formula & system & method & result \\
\hline
wurtzite GaN alloyed with Sr and Hf at 12.5% and 12.5% of the cation sites, respectively & stress-free, one Ga$_{36}$Sr$_{6}$Hf$_{6}$N$_{48}$ SQS, homogeneous ferroelectric reversal along the path through the layered-hexagonal nonpolar reference & r2SCAN+rVV10 & volume per cation site (at the transition state) 24.92 Å³; c/a ratio (at the transition state) 1.372; calculated band gap (at the transition state) 1.22 eV \\
Pca2₁ ZrO$_{2}$:N (3.12% anion-site substitution, 1.56% of O sites vacant for charge compensation) & (111) film, 0% biaxial, Zr$_{32}$O$_{61}$N$_{2}$ cell, uniform switching via Pbcm (O across cation planes) & r2SCAN+rVV10 & volume per cation site (at the transition state) 33.51 Å³; calculated band gap (at the transition state) 3.11 eV \\